When orthorhombic TaVMo6 (space group Cmmm, No. 65) is calculated with r2SCAN, the volume-specific absorption cross-section σ_abs/V of a small sphere in H₂O (400–700 nm) is 10 μm²/μm³ and the volume-specific absorption cross-section σ_abs/V of a small sphere in H₂O (700–1350 nm) is 3.8 μm²/μm³.